DFT results

GGA-PBEsol predicts that Sr<sub>3</sub>Tl<sub>6</sub>AsP<sub>5</sub> [Cm] has an energy of mixing from SrTl2As2 and SrTl2P2 in the R-3m structure of 1.574 meV/atom.

r²SCAN predicts that SrTl<sub>2</sub>AsP [P1] has an energy of mixing from SrTl2As2 and SrTl2P2 in the R-3m structure of 2.340 meV/atom.